When Au2SnF8 in P-1 is calculated with r²SCAN+rVV10, the vibrational free energy (50 K) is 50 meV/atom, the vibrational free energy (100 K) is 46 meV/atom, the vibrational free energy (200 K) is 31 meV/atom, the vibrational free energy (298 K) is 7 meV/atom, the vibrational free energy (600 K) is -107 meV/atom and the vibrational free energy (1000 K) is -314 meV/atom.
We ran r2SCAN meta-GGA on MgGeN2 in I-42d and found that its vibrational free energy (50 K) is 83 meV/atom, its vibrational free energy (100 K) is 82 meV/atom, its vibrational free energy (200 K) is 77 meV/atom, its vibrational free energy (298 K) is 65 meV/atom, its vibrational free energy (600 K) is -2 meV/atom and its vibrational free energy (1000 K) is -145 meV/atom.
We ran r²SCAN+U on ZnInMoF6 in P312 and found that its vibrational free energy (50 K) is 42 meV/atom, its vibrational free energy (100 K) is 38 meV/atom, its vibrational free energy (200 K) is 20 meV/atom, its vibrational free energy (298 K) is -7 meV/atom, its vibrational free energy (600 K) is -131 meV/atom and its vibrational free energy (1000 K) is -354 meV/atom.
When Ag2Al2TeS3 in C2 is calculated with r2SCAN meta-GGA, the vibrational free energy (50 K) is 37 meV/atom, the vibrational free energy (100 K) is 31 meV/atom, the vibrational free energy (200 K) is 11 meV/atom, the vibrational free energy (298 K) is -20 meV/atom, the vibrational free energy (600 K) is -156 meV/atom and the vibrational free energy (1000 K) is -394 meV/atom.
When Ti2GeC MAX phase in P63/mmc is calculated with r2SCAN meta-GGA, the vibrational free energy (50 K) is 61 meV/atom, the vibrational free energy (100 K) is 59 meV/atom, the vibrational free energy (200 K) is 49 meV/atom, the vibrational free energy (298 K) is 31 meV/atom, the vibrational free energy (600 K) is -60 meV/atom and the vibrational free energy (1000 K) is -238 meV/atom.
When Sr2Sn3O8 in P63mc is calculated with r2SCAN meta-GGA, the vibrational free energy (50 K) is 61 meV/atom, the vibrational free energy (100 K) is 59 meV/atom, the vibrational free energy (200 K) is 49 meV/atom, the vibrational free energy (298 K) is 31 meV/atom, the vibrational free energy (600 K) is -61 meV/atom and the vibrational free energy (1000 K) is -239 meV/atom.
When Ba2Cu2CoO2S2 in I4/mmm is calculated with r2SCAN meta-GGA, the vibrational free energy (50 K) is 34 meV/atom, the vibrational free energy (100 K) is 30 meV/atom, the vibrational free energy (200 K) is 11 meV/atom, the vibrational free energy (298 K) is -19 meV/atom, the vibrational free energy (600 K) is -152 meV/atom and the vibrational free energy (1000 K) is -388 meV/atom.
When FeAl(BO3)2 in R-3 is calculated with r²SCAN+U, the vibrational free energy (50 K) is 107 meV/atom, the vibrational free energy (100 K) is 107 meV/atom, the vibrational free energy (200 K) is 103 meV/atom, the vibrational free energy (298 K) is 95 meV/atom, the vibrational free energy (600 K) is 40 meV/atom and the vibrational free energy (1000 K) is -83 meV/atom.
When gamma-Na2BeF4 is calculated with r2SCAN meta-GGA, the vibrational free energy (50 K) is 61 meV/atom, the vibrational free energy (100 K) is 60 meV/atom, the vibrational free energy (200 K) is 49 meV/atom, the vibrational free energy (298 K) is 30 meV/atom, the vibrational free energy (600 K) is -65 meV/atom and the vibrational free energy (1000 K) is -247 meV/atom.
When Ti3W(PO4)6 in R3 is calculated with r2SCAN meta-GGA, the vibrational free energy (50 K) is 95 meV/atom, the vibrational free energy (100 K) is 93 meV/atom, the vibrational free energy (200 K) is 86 meV/atom, the vibrational free energy (298 K) is 73 meV/atom, the vibrational free energy (600 K) is 2 meV/atom and the vibrational free energy (1000 K) is -143 meV/atom.
When CaCu3Fe2Sb2O12 in Pn-3 is calculated with r²SCAN+U, the vibrational free energy (50 K) is 67 meV/atom, the vibrational free energy (100 K) is 65 meV/atom, the vibrational free energy (200 K) is 58 meV/atom, the vibrational free energy (298 K) is 42 meV/atom, the vibrational free energy (600 K) is -41 meV/atom and the vibrational free energy (1000 K) is -206 meV/atom.
When BaSnSi3O9 in P-6c2 is calculated with r2SCAN meta-GGA, the vibrational free energy (50 K) is 88 meV/atom, the vibrational free energy (100 K) is 87 meV/atom, the vibrational free energy (200 K) is 79 meV/atom, the vibrational free energy (298 K) is 64 meV/atom, the vibrational free energy (600 K) is -12 meV/atom and the vibrational free energy (1000 K) is -164 meV/atom.
We ran r2SCAN meta-GGA on LiMg(NH3)2(BH4)3 in P63/m and found that its vibrational free energy (50 K) is 217 meV/atom, its vibrational free energy (100 K) is 216 meV/atom, its vibrational free energy (200 K) is 211 meV/atom, its vibrational free energy (298 K) is 201 meV/atom, its vibrational free energy (600 K) is 151 meV/atom and its vibrational free energy (1000 K) is 49 meV/atom.
We ran r²SCAN+U on BaCoP2O7 in P-1 and found that its vibrational free energy (50 K) is 87 meV/atom, its vibrational free energy (100 K) is 85 meV/atom, its vibrational free energy (200 K) is 75 meV/atom, its vibrational free energy (298 K) is 59 meV/atom, its vibrational free energy (600 K) is -22 meV/atom and its vibrational free energy (1000 K) is -182 meV/atom.
When MgMn2(BO3)2 in R-3 is calculated with r²SCAN+U, the vibrational free energy (50 K) is 92 meV/atom, the vibrational free energy (100 K) is 91 meV/atom, the vibrational free energy (200 K) is 84 meV/atom, the vibrational free energy (298 K) is 71 meV/atom, the vibrational free energy (600 K) is -1 meV/atom and the vibrational free energy (1000 K) is -148 meV/atom.
When K3NaW2O8 in C2/c is calculated with r2SCAN meta-GGA, the vibrational free energy (50 K) is 57 meV/atom, the vibrational free energy (100 K) is 52 meV/atom, the vibrational free energy (200 K) is 35 meV/atom, the vibrational free energy (298 K) is 9 meV/atom, the vibrational free energy (600 K) is -108 meV/atom and the vibrational free energy (1000 K) is -320 meV/atom.